Calculated properties

cubic Co1 Mo3 [Pm-3n, No. 223] by r²SCAN -> shear modulus of elasticity 111 GPa, E-modulus 289 GPa
monoclinic Ba4 Hf4 K2 O18 Os1 Ru1 [P2/m, No. 10] by r²SCAN -> shear modulus of elasticity 107 GPa, E-modulus 266 GPa
cubic Fe1 Ir2 Zn1 [Fm-3m, No. 225] by r²SCAN -> shear modulus of elasticity 112 GPa, E-modulus 293 GPa
orthorhombic Cl3 Cu1 K1 [Cmcm, No. 63] by r2SCAN+U -> shear modulus of elasticity 9 GPa, E-modulus 25 GPa
tetragonal Cr1 O4 Os1 [I41md, No. 109] by r2SCAN+U -> shear modulus of elasticity 87 GPa, E-modulus 233 GPa
tetragonal As5 Ba1 Cu2 K1 Mn4 [I4mm, No. 107] by r²SCAN -> shear modulus of elasticity 23 GPa, E-modulus 57 GPa
Zr3SiO8 [I-42m] by r²SCAN -> shear modulus of elasticity 40 GPa, E-modulus 114 GPa
cubic CaAuBi by r2SCAN+rVV10 -> shear modulus of elasticity 29 GPa, E-modulus 75 GPa
tetragonal Ir1 Mn2 Pd1 [I4/mmm, No. 139] by r²SCAN -> shear modulus of elasticity 85 GPa, E-modulus 219 GPa
monoclinic NaNiO2 by r²SCAN -> shear modulus of elasticity 81 GPa, E-modulus 202 GPa
monoclinic K1 O7 P2 Y1 [P21/c, No. 14] by r2SCAN+rVV10 -> shear modulus of elasticity 22 GPa, E-modulus 55 GPa
orthorhombic Ba1 S2 Se1 Zr1 [Pnma, No. 62] by r2SCAN+rVV10 -> shear modulus of elasticity 34 GPa, E-modulus 86 GPa